PET-OMat-S+D3(BJ) (machine-learned potential) run on cubic SrSnO3 in Pm-3m, +1% uniaxial strain along [111] finished: ΔE vs. the undeformed cell = 0.853 meV per atom, tension-positive uniaxial stress = 2.017 GPa
DFT-PBEsol run on CaTaFe4 in F-43m, cubic, +1% equibiaxial strain in (001) finished: magnetic moment = 1.0 μB per atom
DFT-PBE run on Sc3AlN4 in P4/mmm, tetragonal finished: theoretical density = 4.167 g/cm^3, average nearest-neighbour interatomic distance = 2.132 angstrom, unit cell dimension a = 3.142 angstrom, c lattice constant = 8.794 angstrom, average Al-site bond length (6 nearest neighbors) = 2.176 angstrom
DFT-r2SCAN run on Ga4P2AsSb in Amm2, orthorhombic, uniaxially strained by -3% along [100] finished: ΔE vs. the undeformed cell = 8.516 meV per atom, tension-positive uniaxial stress = -4.033 GPa
DFT-PBEsol run on InGa3Al2P2As4 in P1, triclinic, uniaxially strained by -2% along [100] finished: electron band mass = 0.09 m₀
PBE0@PBE run on molybdenum disulphide, 2D sheet, uniaxial ε = -0.5% along the shortest lattice translation finished: electron affinity (EA) = 3.6 eV
DFT-PBEsol run on tungsten phosphide in P63/mmc, hexagonal, under a pressure of 2.5 GPa, initially wurtzite-type finished: computed band gap = 0.0 eV; vs measured: WP (B31, Pnma) at ambient pressure: band gap 0 eV (a metal, no gap)
DFT-PBE run on AlAgCu2 in P2/m, monoclinic finished: volume per atom = 14 Å^3/atom
DFT-PBEsol run on Cs2AuPCl6 in P4/mmm, tetragonal finished: heat of formation = -1.1 eV atom⁻¹
HSE06@PBE run on WMo3O12 in Pm, -1.5% biaxial strain in the (001) plane, other dimensions held finished: computed smallest direct gap = 3.614 eV
PET-OMat-S (machine-learned potential) run on iron disilicide in P4/mmm, tetragonal, uniaxially strained by -1.5% along [100] (remark: without LO-TO splitting) finished: ω_max(Γ) = 535 cm^-1
DFT-PBEsol run on Zr3GeO8 in Pmmm finished: heat of formation = -2.9 eV atom⁻¹
optB88-vdW run on WMoTe4 in Cc finished: harmonic average of the effective mass of holes over crystal directions = 1.327 m₀
HSE06@PBE run on CaB2SnO6 in R-3, rhombohedral finished: computed band gap = 5.5 eV
DFT-PBE run on Cd2GeSiN4 in Pc, monoclinic finished: harmonic average of the effective mass of holes over crystal directions = 1.152 m₀
optB86b-vdW run on TiMoN in F222, orthorhombic finished: D(E) averaged from about 0.4 eV below to about 0.4 eV above EF = 0.610 states/eV per atom